compound & space group & method & remark & energy of mixing ΔE$_{mix}$ (reference states: Ba$_{2}$InTaO$_{6}$ and Sr$_{2}$InTaO$_{6}$, both in space group P4/mmm) [meV/atom] \\
\hline
Ba1 In1 O6 Sr1 Ta1 & I4/mmm & revTPSS & doubtful: it includes the strain energy of another functional's geometry & 2.940 \\